| Compound | Symmetry | System | Theory | 1D u$_{rms}$ (Sr, 0 K, HSE06) [Å] | 1D u$_{rms}$ (Sr, 298 K, HSE06) [Å] |
|---|---|---|---|---|---|
| SrIr2O4 | Pnma | element: Sr | harmonic phonons in HSE06 (as a correction to r2SCAN's) | 0.036 | 0.066 |